Simulation summary

With PBEsol, we obtain for the Va(Ge)^{0} defect (site 1 of 4) in Sn3Ge4S3Te4 [Cm] (42-atom simulation cell, with respect to the elemental phases) a defect formation enthalpy ΔH_f of 0.5 eV. Calculations on the Va(Au)^{0} defect in Sr2Au [I4/mcm] (in the gold-rich limit, using a cell of 24 atoms) with r2SCAN+D4 yield a defect formation enthalpy ΔH_f of 1.8 eV. Calculations on the Va(Zr)^{0} defect in HfZrAsP [R3m] (28-atom simulation cell, with respect to the elemental phases) with MS0 (remark: doubtful: it includes the strain energy of another functional's geometry) yield a defect formation enthalpy ΔH_f of 3.9 eV. With r2SCAN, we obtain for the Va(Si)^{0} defect (next to 6 Ni, 1 Ru and 6 Si) in RuNi3Si4 [R3] (32-atom simulation cell, with respect to the elemental phases) a defect formation enthalpy ΔH_f of 0.2 eV. With PET-OMat-S (machine-learned potential), we obtain for the Sc(i)^{0} defect in Sc6Sb2As3Te [C2/m] (36-atom simulation cell, with respect to the elemental phases) a defect formation enthalpy ΔH_f of 2.9 eV. Calculations on a neutral Os antisite on the I site (site 4 of 5) in I10 La6 Os1 [P-1] (34-atom supercell, elemental reference states) with PBEsol yield a defect formation enthalpy ΔH_f of 5.3 eV. With r2SCAN+SOC, we obtain for the Va(Si)^{0} defect in Ti6Ge2Si [P31m] (54-atom simulation cell, with respect to the elemental phases) (remark: doubtful: it includes the strain energy of another functional's geometry) a defect formation enthalpy ΔH_f of 3.0 eV. With vdW-DF, we obtain for the Va(Si)^{0} defect (site 4 of 4) in ordered Sn0.0625Si0.4375Ge0.5 [P-42m] (32-atom simulation cell, with respect to the elemental phases) (remark: doubtful: it includes the strain energy of another functional's geometry) a defect formation enthalpy ΔH_f of 1.6 eV.